DFT results

At the PBEsol level, YTaO4 (P-4m2) (at 5 GPa) shows a mh* (harmonic average over directions) of 1.312 m_0.
At the r2SCAN level, Fe2Co7Pd3 (Cm) (remark: doubtful: it relaxed to a cell whose proportions differ from the given one's by over 8%) shows a DOS near EF (about ±0.4 eV) of 0.711 states/eV per atom, a near-EF spin polarization of -64.77 % and a largest local magnetic moment (spin contribution) of 3.171 μ_B.
At the SevenNet-0 (machine-learned potential) level, VAl8 (I4/mmm) shows an average volume per atom of 15.7 A^3/atom.
At the r2SCAN level, Pd4Al (I4/m) (on the lattice of Ni4Al) shows a mean distance to the closest neighbouring atom of 2.462 Å and an average distance from the Pd site to its 12 nearest neighbors of 2.488 Å.
At the HISS level, TiNb3S4Se4 (P3m1) (at 1.5 GPa) shows a total magnetic moment per atom of 0.24 μB per atom.
According to MACE-MPA-0 (machine-learned potential), CuAlO2 (R3m) has an isotropic shear modulus μ (Hill approximation) of 32.40 GPa, an aggregate Young's modulus Y (VRH) of 88.56 GPa, a C11 of 201.8 GPa, a C12 of 109.9 GPa, a C13 of 80.08 GPa and a C33 of 114.3 GPa.
According to LDA, KNaPH (P3m1) (+3% uniaxial strain along [11-20]) has a theoretical band-gap energy of 0.81 eV.
At the HSE06 level, La4In3 (R-3) shows an average volume per atom of 31.6 A^3/atom.